First-principles data

Crystal & Symmetry & System & Method & Remark & Formation energy per atom [eV/atom] & measured \\
\hline
Sr2Nb3O8 & C2/m & - & r2SCAN & - & -2.99 & - \\
Sc$_4$GeTe$_3$ & No. 221 & Immm-ordered, unlike-pair fraction 50% & MACE-MPA-0 (machine-learned potential) & - & -1.05 & - \\
Ti-Pt-Cu compound TiPt$_4$Cu & No. 216 & - & PBEsol & - & -0.21 & - \\
LiRu2P & Cmcm & - & r2SCAN & - & -0.41 & - \\
Ru-Pt-Al compound RuPt$_3$Al$_4$ & No. 123 & - & TM & - & -0.88 & - \\
Y-Zn-Al compound Y$_4$Zn$_2$Al & No. 166 & - & r²SCAN+SOC & doubtful: it includes the strain energy of another functional's geometry & -0.26 & - \\
strontium lithium arsenide SrLiAs & No. 194 & - & r2SCAN & - & -1.21 & - \\
iron cobalt silicide Fe$_6$CoSi & No. 123 & - & PBEsol & - & -0.18 & - \\
cesium gallium selenide CsGaSe$_2$ & No. 15 & - & LDA & doubtful: it includes the strain energy of another functional's geometry & -0.96 & - \\
zirconium tungsten nitride Zr$_4$WN$_5$ & No. 166 & - & r2SCAN & - & -1.56 & - \\
Sc-Fe-Co compound Sc$_4$FeCo$_3$ & No. 123 & - & rMS-RPBEl & - & -0.24 & - \\
LaAu4Ag & F-43m & - & r2SCAN & - & -0.50 & - \\
lanthanum hafnium rhodium silicide La$_2$HfRh$_4$Si$_3$ & No. 115 & - & PET-MAD-S 1.6 (machine-learned potential) & - & -1.09 & - \\
lanthanum indium oxide La$_4$In$_5$O$_{13}$ & No. 55 & - & PBEsol & - & -2.39 & - \\
Be-Zr-Ta compound Be$_8$ZrTa$_3$ & No. 69 & - & LDA & doubtful: it includes the strain energy of another functional's geometry & -0.15 & - \\
Hf-Ir-Ag compound HfIrAg & No. 63 & - & r²SCAN+rVV10 & - & -0.50 & - \\
Zn$_2$Cd$_2$SeTe$_3$ & No. 38 & - & r2SCAN & - & -0.59 & - \\
La-Hf-Rh-Pb compound La$_2$HfRh$_4$Pb$_3$ & No. 115 & - & PBEsol & - & -0.46 & - \\
AgAlSe2 & Amm2 & - & r2SCAN & - & -0.59 & - \\
GaB$_3$N$_3$As & No. 156 & - & LDA & - & -0.33 & - \\
iron monoarsenide & No. 109 & - & PBEsol & - & -0.05 & FeAs (westerveldite, Pnma): formation enthalpy = -43.51 kJ/mol (298.15 K) \\
FeSi$_4$O$_4$ & No. 65 & - & rev-vdW-DF2 & - & -1.15 & - \\
Sc$_3$As$_2$Se & No. 164 & - & r2SCAN & - & -1.73 & - \\
Cs3AlF6 & I4/m & - & LDA & doubtful: it includes the strain energy of another functional's geometry & -3.35 & - \\
nickel palladium silicide NiPdSi & No. 129 & - & PBEsol & - & -0.73 & - \\
Pt-Ni-Cd compound Pt$_4$NiCd & No. 123 & - & LDA & - & -0.12 & - \\
Cr3Si-type V$_3$Ge & - & - & PBEsol & - & -0.39 & formation enthalpy = -141.2 kJ/mol (cubic, 298 K) \\
alpha-ThSi2-type lanthanum disilicide & No. 141 & - & PET-OMat-S (machine-learned potential) & - & -0.66 & formation enthalpy = -44.4 kcal/mol (298 K) \\
ScBr$_2$I & No. 12 & - & r2SCAN & doubtful: it includes the strain energy of another functional's geometry & -1.97 & - \\
Sn$_4$SbAs$_2$ & No. 1 & - & PET-OMat-S (machine-learned potential) & doubtful: it relaxed to a cell whose proportions differ from the given one's by over 8% & 0.00 & - \\
KUCuTe3 & Cmcm & - & PBEsol & - & -0.60 & - \\
Ca$_2$MgAsN & No. 123 & - & SevenNet-l3i5 (machine-learned potential) & - & -1.01 & - \\